{"formula": "BiSb2As5Te6", "sg": "Pm", "xc": "DFT (LDA)", "remark": "doubtful: it relaxed to a cell whose proportions differ from the given one's by over 8%", "energy of mixing from Bi3As5Te6 and Sb3As5Te6 in the Pm structure [meV/atom]": 2.808}
{"formula": "As5 Bi2 Sb1 Te6", "sg": "Pm, monoclinic", "xc": "hybrid DFT (HSE06)", "energy of mixing from Bi3As5Te6 and Sb3As5Te6 in the Pm structure [meV/atom]": -2.021}